Calculated properties

When TiO₂(110) [P4₂/mnm]/CdTe(110) [F-43m] is calculated with r2SCAN+rVV10 with HSE06 band edges, the valence band step from CdTe to TiO₂ is -2.48 eV and the conduction band step from CdTe to TiO₂ is -0.40 eV. Experimentally, the interface of TiO2 with CdTe has a conduction band offset of 0.7 eV (CdTe's edge is the higher, from measured band energies plus literature band gaps, XPS and UPS).
We ran r2SCAN+rVV10 with HSE06 band edges on InGaAs₂(100) [P-4m2] [zincblende (110)]/ScF₃(110) [Pm-3m] and found that its valence band step from ScF₃ to InGaAs₂ is 6.33 eV and its conduction band step from ScF₃ to InGaAs₂ is -1.90 eV.
When a Pd₂Si/InAlP₂(110) Schottky contact is calculated with r²SCAN, the areal energy density of the interface is 0.92 J m-2.
We ran r2SCAN+rVV10 with HSE06 band edges on F-43m GaP(110) on R3m BaTiO3(11-20) and found that its valence band step from BaTiO₃ to GaP is 3.34 eV and its conduction band step from BaTiO₃ to GaP is 1.88 eV.
When Pnma PtSi(011) on Pnma Ni2Si(100) is calculated with r2SCAN+rVV10, the work of separation W_sep is 3.13 J m-2, the minimum interfacial distance is 2.20 angstrom and the Φ(PtSi) − Φ(Ni₂Si) is 0.45 eV.
When amorphous SiO2/largely crystalline HfO2 with an oxide layer of 75% Ce and 25% Ta is calculated with r2SCAN with HSE06's opening (remark: a learned potential made the glass), the calculated slab Eg is 2.725 eV.
When Hg₂GeSe₄(001) [I-4]/PbS(100) [Fm-3m] is calculated with r2SCAN+rVV10 with HSE06 band edges, the valence band step from PbS to Hg₂GeSe₄ is -1.07 eV.
When monolayer GeSe on ZrTe2 is calculated with r2SCAN+rVV10 with HSE06 band edges (remark: this method failed a lab check: a barrier's change between two contacts, against spectra), the n-type barrier height is 1.643 eV and the p-type barrier height is 0.227 eV.
We ran r2SCAN+rVV10 with HSE06 band edges on single-layer InSe on a ZrSiTe electrode (remark: this method failed a lab check: a barrier's change between two contacts, against spectra) and found that its n-type barrier height is 0.855 eV and its p-type barrier height is 1.557 eV.
When a MgGa₂/AlN(000-1) Schottky contact is calculated with r2SCAN with HSE06 band edges (remark: this method failed its lab check), the n-type barrier height is 1.65 eV and the p-type barrier height is 3.95 eV.
When CuGaSe₂(101) [I-42d]/InGaO₃(11-20) [P6₃/mmc] is calculated with r2SCAN+rVV10 with HSE06 band edges, the valence band step from InGaO₃ to CuGaSe₂ is 2.59 eV and the conduction band step from InGaO₃ to CuGaSe₂ is 0.66 eV.
We ran r²SCAN on Mg solute in Ir at 850 K and found that its free energy of grain boundary segregation is -0.328 eV, its E_seg at the most stable site is -0.592 eV and its solute relaxation volume is 0.652 Å^3.
We ran r²SCAN on a Rh₂Ge/Si(001) Schottky contact and found that its areal energy density of the interface is -0.63 J m-2.
When a TiB/diamond(001) Schottky contact is calculated with r²SCAN, the areal energy density of the interface is 3.30 J m-2.
We ran r2SCAN+rVV10 on Sb(0001) on Ta2O5(100) (B-type pentoxide structure) and found that its vertical distance across the interface is 2.90 angstrom.
When crystalline Pt₃Ti/Al₂O₃, with 7 O/nm² at the interface is calculated with r²SCAN (remark: a learned potential made the glass; this method failed its lab check), the effective gate work function φm,eff is 6.213 eV.